## gamma-CuTi-type TiAg
LAK results
density of states N(E) averaged over approximately EF ± 0.4 eV: 0.489 states/eV per atom